Calculated properties

| Crystal | Symmetry | System | Functional | Remark | Result |
|---|---|---|---|---|---|
| α-cristobalite SiO2(101) with 4.9 single silanols per nm² | - | band of the symmetric C-H stretch of CH3 bonded to N (4 modes per cell) at the reacting site after the step O-H* + SiMe2(NMe2)2 → O-SiMe(NMe2)2* + CH4, 1.6 nm² cell | r2SCAN+rVV10 | such values missed their lab check in r2SCAN+rVV10; the product may have lower forms | harmonic wavenumber (intensity-weighted mean) 2960 cm-1; anharmonic wavenumber (Morse estimate) 2831 cm-1; harmonic wavenumber with D in place of H 2129 cm-1 |
| β-Si3N4 | - | C_Si–Ge_Si complex, charge 0, Cs symmetry, local vibrational mode: the 2nd highest of 4, in a phonon gap | r2SCAN | its lab check passed, but had no case like this | harmonic wavenumber 791 cm-1; harmonic wavenumber (¹³C in place of ¹²C at the defect's C) 785 cm-1 |
| monoclinic HfO2 | P21/c | Y on Hf's site next to interstitial H, charge 0, C1 symmetry, local vibrational mode: the highest of 2, mainly a stretch of O-H | PBEsol at r2SCAN's lattice | - | harmonic wavenumber 3275 cm-1 |
| otherwise hydrogen-covered silicon (111) face | - | band of the symmetric P-H stretch of PH2 bonded to Si (one mode per cell) at the reacting site after the step PH3(g) → PH2* + H* (at two neighbouring top atoms (bare Si and bare Si)), computational cell 1.2 nm² in area | PBEsol | the product may have lower forms | harmonic wavenumber 2290 cm-1 |
| otherwise H-covered Ge(001)-2×1, with its top layer of Si | - | band of the bend of SiH bonded to Cl and two Ge (mixed with the wag of SiH2 bonded to two Ge; the lower in wavenumber of 2 such; one mode per cell) at the reacting site before the step Cl* + H* → HCl(g) (with both atoms from the first of two neighbouring top atoms that aren't dimerised (SiH-Cl and SiH-H); each site atom also has an outer H), 2.6 nm² cell | rev-vdW-DF2 | - | harmonic wavenumber 621 cm-1 |
| hydroxylated bixbyite In2O3(111) surface with 3.4 bridging OH/nm² | - | band of the antisymmetric Hf-Cl stretch of Cl bonded to Hf (mixed with the skeletal bend at In bonded to six O; antisymmetric In-O stretch of OH bonded to three In; the lower in wavenumber of 2 such; one mode per cell) at the reacting site after the step O-H* + HfCl4 → O-HfCl3* + HCl, computational cell 1.8 nm² in area | rev-vdW-DF2 | such values missed their lab check in r2SCAN+rVV10; noisy force constants; the product may have lower forms; less sure, as it couples to atoms that were held | harmonic wavenumber 292 cm-1 |
| 4H-SiC | - | C_Si–C_Si complex, 4H polytype, charge +2, C1 symmetry, local vibrational mode: the 2nd highest of 4 found about its light atoms | PBEsol at r2SCAN's lattice | the structure may be metastable in r2SCAN; the structure changed as it relaxed; further local modes may be missing; may lie within the host's longitudinal optical band | harmonic wavenumber 1018 cm-1 |
| corundum (Al2O3) | - | C_Al, charge +1, C3 symmetry, local vibrational mode: the 2nd highest of 2, mostly of atoms other than the defect's C | RPBE at r2SCAN's lattice | its lab check passed, but had no case like this | harmonic wavenumber 1024 cm-1 |
| bare ruthenium (0001) substrate | - | band of the skeletal bend at N bonded to two C, Hf and Ru (mixed with the rock of CH3 bonded to N; the higher in wavenumber of 2 such; 2 modes per cell) at the reacting site after the step Hf(NMe2)4 → Hf(NMe2)3* + NMe2*, computational cell 1.0 nm² in area | PBEsol | such values missed their lab check in r2SCAN+rVV10; the product may have lower forms | harmonic wavenumber (intensity-weighted mean) 502 cm-1 |
| gaseous ZnHCl⁺ | - | doublet, cation of: chlorohydridozinc | ωB97X-D3(BJ) | - | harmonic wavenumber (mode 1 of 4 in ascending order) 253 cm-1; harmonic wavenumber (mode 2 of 4 in ascending order) 284 cm-1; harmonic wavenumber (mode 3 of 4 in ascending order) 318 cm-1; harmonic wavenumber (mode 4 of 4 in ascending order) 2056 cm-1 |
| AlAs | - | V_As–H_i complex, charge -2, Cs symmetry, local vibrational mode: the highest of 4, mainly a stretch of Al-H | RPBE at r2SCAN's lattice | rough, as the stretch pulls hard on its neighbours | harmonic wavenumber (64-site cell, one k-point) 1849 cm-1 |
| gaseous SiClBr2⁺ | - | singlet, cation of: dibromochlorosilyl radical | ωB97X-D3(BJ) | - | harmonic wavenumber (mode 1 of 6 in ascending order) 126 cm-1; harmonic wavenumber (mode 2 of 6 in ascending order) 151 cm-1; harmonic wavenumber (mode 3 of 6 in ascending order) 218 cm-1; harmonic wavenumber (mode 4 of 6 in ascending order) 339 cm-1; harmonic wavenumber (mode 5 of 6 in ascending order) 637 cm-1; harmonic wavenumber (mode 6 of 6 in ascending order) 725 cm-1 |
| AlN(10-10) passivated with one NH2 group on every outermost Al and one H atom on every outermost N | - | gain peak (mostly the symmetric N-H stretch of weakly hydrogen-bonded NH2 bonded to Al) in the infrared difference spectrum (after less before, reacting groups only, field normal to the surface, 20 cm-1 line width) of the step N-H* + Hf(NMe2)4 → N-Hf(NMe2)3* + HNMe2, computational cell 0.9 nm² in area | r2SCAN+rVV10 | noisy force constants; the product may have lower forms | harmonic wavenumber 3479 cm-1 |
| TiN(111), with a full layer of O in the places of the next N | - | band of the symmetric Ti-O stretch of O bonded to three Ti (mixed with the motion of the slab's own bonds; the 3rd highest in wavenumber of 3 such; 2 modes per cell), 0.9 nm² cell | rev-vdW-DF2 | such values missed their lab check in r2SCAN+rVV10; an idealized termination; less sure, as it couples to atoms that were held | harmonic wavenumber (intensity-weighted mean) 303 cm-1 |
| gaseous SO2 | - | name: sulfur dioxide | ωB97X-D3(BJ) | - | harmonic wavenumber (mode 1 of 3 in ascending order) 539 cm-1; harmonic wavenumber (mode 2 of 3 in ascending order) 1241 cm-1; harmonic wavenumber (mode 3 of 3 in ascending order) 1440 cm-1 |
| monoclinic ZrO2 | - | C_O–H_i complex, charge +1, at a 3-fold site of O, C1 symmetry, local vibrational mode: the 3rd highest of 3, mainly a stretch of O-C | r2SCAN | its lab check passed, but had no case like this | harmonic wavenumber 866 cm-1; harmonic wavenumber (¹³C in place of ¹²C at the defect's C) 845 cm-1; harmonic wavenumber (¹⁸O in place of ¹⁶O at an O 1.50 Å from the defect's C) 851 cm-1 |